1. clean m-ZrO2(-111), surface Zr atom (bonded to 6 O, and to S of the adsorbate; 1.3 Å below the adsorbate-free surface's top heavy atom) beside reacted H2S (split into SH (on Zr) and H (on O)), 0.75 nm⁻² coverage: r2SCAN on r2SCAN+rVV10 geometries (remark: other products may be lower) net Bader charge of the zirconium atom in the ground state 2.59 e, Bader charge on Zr in the core-hole state, including the charge of the hole 2.58 e
2. hafnium zirconate (Pc, monoclinic), O_i-O_i complex, polar orthorhombic phase, Hf and Zr in alternate (001) planes, charge +2, on the O site with 2 Hf at 2.04 to 2.13 Å and 1 Zr at 2.17 Å and the O site with 2 Zr at 2.04 to 2.16 Å and 1 Hf at 2.13 Å, atom: Zr with 8 O at 2.08 to 2.39 Å, 2.4 Å from the defect: DFT-r2SCAN net Bader charge on Zr in the ground state 2.68 e, change in Zr Bader charge relative to the perfect crystal 0.01 e
3. quartz (silicon(IV) oxide) (P3_221, trigonal), Zr_Si-B_Si complex, charge -1, atom: Zr with 4 O at 1.89 to 1.97 Å, part of the defect: DFT-r2SCAN net Bader charge on Zr in the ground state 2.61 e